DFT results

ZB gallium arsenide, arsenic–carbon defect pair (AsGa–CAs), defect charge of +1 / DFT-r2SCAN (remark: such values missed their lab check; one k-point can split like atoms by about 0.3 eV) / ΔEB(As 3d) w.r.t. perfect bulk (initial-state approx., 1 atom, 1.0 Å from defect center) 2.45 eV / initial-state chemical shift of the As 3d binding energy with respect to the defect-free host, averaged over 3 atoms located 3.1 Å from the center of the defect 0.93 eV / initial-state chemical shift of the As 3d binding energy with respect to the defect-free host, averaged over 6 atoms located 4.1 Å from the center of the defect 0.15 eV / initial-state chemical shift of the As 3d binding energy with respect to the defect-free host, averaged over 2 atoms located 4.8 Å from the center of the defect 0.12 eV